First-principles data

formula, symmetry, functional, remark, result
Ga4BAs5, R3m, r²SCAN, -, enthalpy of formation -0.26 eV atom⁻¹
Y2SiTe, P4/mmm, HSE, without LO-TO splitting, ω_max(Γ) 234 1/cm